1. reaction of ZrCl₃F with HF to form ZrCl₂F₂ and HCl in the gas phase: r2SCAN-D4//ωB97X-D3(BJ) (remark: the same calculation in ωB97M-V missed its lab check on activation energies) activation enthalpy at 298 K (from separated reactants, singlet path) -19.3 kJ/mol
2. H2 adsorbed on Ru/Si-terminated CsCl-type RuSi(110) precovered with 6.2 P per nm², 0.97 nm² cell: rev-vdW-DF2 (remark: this method missed its lab check on clean surfaces; it binds differently on the clean surface) change in adsorption energy from the clean surface (positive if weaker) 0.26 eV